When ruthenium-99 Mössbauer spectra of Ni1 P6 Ru1 (#12) is calculated with r²SCAN, the Ru Mössbauer isomer shift with respect to ruthenium metal is -0.11 mm/s, the Ru Mössbauer quadrupole coupling constant e²qQ is -0.08 mm/s, the ruthenium electric field gradient (Vzz) is -1.09 ×10²¹ V/m² and the asymmetry parameter η of the Ru EFG tensor is 0.09. When ruthenium-99 Mössbauer spectra of ordered Sr0.5Ca0.5RuSi (#99) is calculated with r²SCAN, the Ru Mössbauer isomer shift with respect to ruthenium metal is -0.33 mm/s, the Ru Mössbauer quadrupole coupling constant e²qQ is 0.74 mm/s, the ruthenium electric field gradient (Vzz) is 9.58 ×10²¹ V/m² and the asymmetry parameter η of the Ru EFG tensor is 0.02. We ran r²SCAN on ruthenium-99 Mössbauer spectra of F8 Pd2 Ru1 (#12) and found that its Ru Mössbauer isomer shift with respect to ruthenium metal is -0.35 mm/s, its Ru Mössbauer quadrupole coupling constant e²qQ is 1.35 mm/s, its ruthenium electric field gradient (Vzz) is 17.5 ×10²¹ V/m² and its asymmetry parameter η of the Ru EFG tensor is 0.13. We ran r²SCAN on ruthenium-99 Mössbauer spectra of Al1 C1 La1 Ru2 (#63) and found that its Ru Mössbauer isomer shift with respect to ruthenium metal is -0.07 mm/s, its Ru Mössbauer quadrupole coupling constant e²qQ is 0.24 mm/s, its ruthenium electric field gradient (Vzz) is 3.10 ×10²¹ V/m² and its asymmetry parameter η of the Ru EFG tensor is 0.84. We ran r²SCAN on ruthenium-99 Mössbauer spectra of K1 O8 Ru4 (#87) and found that its Ru Mössbauer isomer shift with respect to ruthenium metal is -0.33 mm/s, its Ru Mössbauer quadrupole coupling constant e²qQ is 0.73 mm/s, its ruthenium electric field gradient (Vzz) is 9.41 ×10²¹ V/m² and its asymmetry parameter η of the Ru EFG tensor is 0.64. When ruthenium-99 Mössbauer spectra of Co1 Cr1 Ga1 Ru1 (#216) is calculated with r²SCAN, the Ru Mössbauer isomer shift with respect to ruthenium metal is -0.21 mm/s, the Ru Mössbauer quadrupole coupling constant e²qQ is -0.08 mm/s, the ruthenium electric field gradient (Vzz) is -1.06 ×10²¹ V/m² and the asymmetry parameter η of the Ru EFG tensor is 0.00. When ruthenium-99 Mössbauer spectra of Ga1 Mn1 Ru1 Ta1 (#216) is calculated with r²SCAN, the Ru Mössbauer isomer shift with respect to ruthenium metal is -0.18 mm/s, the Ru Mössbauer quadrupole coupling constant e²qQ is 0.12 mm/s, the ruthenium electric field gradient (Vzz) is 1.49 ×10²¹ V/m² and the asymmetry parameter η of the Ru EFG tensor is 0.00. When the 99Ru Mössbauer spectrum of SrMgRuGa2 (P4/mmm) is calculated with r²SCAN, the Ru Mössbauer isomer shift with respect to ruthenium metal is -0.21 mm/s, the Ru Mössbauer quadrupole coupling constant e²qQ is 0.26 mm/s, the ruthenium electric field gradient (Vzz) is 3.37 ×10²¹ V/m² and the asymmetry parameter η of the Ru EFG tensor is 0.00. We ran r²SCAN on ruthenium-99 Mössbauer spectra of B2 Fe1 Ru1 Y1 (#119) and found that its Ru Mössbauer isomer shift with respect to ruthenium metal is 0.04 mm/s, its Ru Mössbauer quadrupole coupling constant e²qQ is 0.36 mm/s, its ruthenium electric field gradient (Vzz) is 4.60 ×10²¹ V/m² and its asymmetry parameter η of the Ru EFG tensor is 0.00. We ran r²SCAN on the 99Ru Mössbauer spectrum of La6RuIrPt2 (R3) and found that its Ru Mössbauer isomer shift with respect to ruthenium metal is 0.29 mm/s, its Ru Mössbauer quadrupole coupling constant e²qQ is -0.09 mm/s, its ruthenium electric field gradient (Vzz) is -1.13 ×10²¹ V/m² and its asymmetry parameter η of the Ru EFG tensor is 0.00. When ruthenium-99 Mössbauer spectra of Nb1 Ru1 Ti1 (#63) is calculated with r²SCAN, the Ru Mössbauer isomer shift with respect to ruthenium metal is 0.03 mm/s, the Ru Mössbauer quadrupole coupling constant e²qQ is 0.22 mm/s, the ruthenium electric field gradient (Vzz) is 2.84 ×10²¹ V/m² and the asymmetry parameter η of the Ru EFG tensor is 0.59. When ruthenium-99 Mössbauer spectra of Mg5 Ru1 Zn6 (#65) is calculated with r²SCAN, the Ru Mössbauer isomer shift with respect to ruthenium metal is -0.59 mm/s, the Ru Mössbauer quadrupole coupling constant e²qQ is 0.17 mm/s, the ruthenium electric field gradient (Vzz) is 2.22 ×10²¹ V/m² and the asymmetry parameter η of the Ru EFG tensor is 0.30. When ruthenium-99 Mössbauer spectra of Ba2 Ho1 O6 Ru1 (#225) is calculated with r²SCAN, the Ru Mössbauer isomer shift with respect to ruthenium metal is 0.08 mm/s and the Ru Mössbauer quadrupole coupling constant e²qQ is 0.00 mm/s. When ruthenium-99 Mössbauer spectra of Fe1 Ru1 V6 (#65) is calculated with r²SCAN, the Ru Mössbauer isomer shift with respect to ruthenium metal is 0.30 mm/s, the Ru Mössbauer quadrupole coupling constant e²qQ is 0.58 mm/s, the ruthenium electric field gradient (Vzz) is 7.46 ×10²¹ V/m² and the asymmetry parameter η of the Ru EFG tensor is 0.04. When ruthenium-99 Mössbauer spectra of Co1 La1 Ru1 Si2 (#119) is calculated with r²SCAN, the Ru Mössbauer isomer shift with respect to ruthenium metal is -0.20 mm/s, the Ru Mössbauer quadrupole coupling constant e²qQ is 0.03 mm/s, the ruthenium electric field gradient (Vzz) is 0.44 ×10²¹ V/m² and the asymmetry parameter η of the Ru EFG tensor is 0.00. When ruthenium-99 Mössbauer spectra of O6 Rh1 Ru1 Yb2 (#12) is calculated with r²SCAN, the Ru Mössbauer isomer shift with respect to ruthenium metal is -0.38 mm/s, the Ru Mössbauer quadrupole coupling constant e²qQ is 0.78 mm/s, the ruthenium electric field gradient (Vzz) is 10.0 ×10²¹ V/m² and the asymmetry parameter η of the Ru EFG tensor is 0.35. We ran r²SCAN on ruthenium-99 Mössbauer spectra of Mn4 Ru1 Ti5 (#123) and found that its Ru Mössbauer isomer shift with respect to ruthenium metal is 0.07 mm/s, its Ru Mössbauer quadrupole coupling constant e²qQ is 0.05 mm/s, its ruthenium electric field gradient (Vzz) is 0.59 ×10²¹ V/m² and its asymmetry parameter η of the Ru EFG tensor is 0.00. When the 99Ru Mössbauer spectrum of Ca2YRuO6 (P21/c) is calculated with r²SCAN, the Ru Mössbauer isomer shift with respect to ruthenium metal is 0.07 mm/s, the Ru Mössbauer quadrupole coupling constant e²qQ is -0.11 mm/s, the ruthenium electric field gradient (Vzz) is -1.46 ×10²¹ V/m² and the asymmetry parameter η of the Ru EFG tensor is 0.71. When ruthenium-99 Mössbauer spectra of Ga3 Mo1 Ru4 (#139) is calculated with r²SCAN, the Ru Mössbauer isomer shift with respect to ruthenium metal is -0.47 mm/s, the Ru Mössbauer quadrupole coupling constant e²qQ is 0.19 mm/s, the ruthenium electric field gradient (Vzz) is 2.43 ×10²¹ V/m² and the asymmetry parameter η of the Ru EFG tensor is 0.73. We ran r²SCAN on ruthenium-99 Mössbauer spectra of Al1 Os1 Ru1 Ta1 (#216) and found that its Ru Mössbauer isomer shift with respect to ruthenium metal is -0.30 mm/s and its Ru Mössbauer quadrupole coupling constant e²qQ is 0.00 mm/s. We ran r²SCAN on ruthenium-99 Mössbauer spectra of In1 Ru2 Sn1 (#225) and found that its Ru Mössbauer isomer shift with respect to ruthenium metal is -0.79 mm/s and its Ru Mössbauer quadrupole coupling constant e²qQ is 0.00 mm/s. We ran r²SCAN on ruthenium-99 Mössbauer spectra of Ir4 Ni3 Ru2 (#12) and found that its Ru Mössbauer isomer shift with respect to ruthenium metal is -0.12 mm/s, its Ru Mössbauer quadrupole coupling constant e²qQ is 0.21 mm/s, its ruthenium electric field gradient (Vzz) is 2.66 ×10²¹ V/m² and its asymmetry parameter η of the Ru EFG tensor is 0.92. When ruthenium-99 Mössbauer spectra of Ru2 Si2 Sr1 (#70) is calculated with r²SCAN, the Ru Mössbauer isomer shift with respect to ruthenium metal is -0.23 mm/s, the Ru Mössbauer quadrupole coupling constant e²qQ is 0.66 mm/s, the ruthenium electric field gradient (Vzz) is 8.47 ×10²¹ V/m² and the asymmetry parameter η of the Ru EFG tensor is 0.12. We ran r²SCAN on ruthenium-99 Mössbauer spectra of P1 Ru2 W1 (#123) and found that its Ru Mössbauer isomer shift with respect to ruthenium metal is -0.25 mm/s, its Ru Mössbauer quadrupole coupling constant e²qQ is -0.14 mm/s, its ruthenium electric field gradient (Vzz) is -1.76 ×10²¹ V/m² and its asymmetry parameter η of the Ru EFG tensor is 0.00.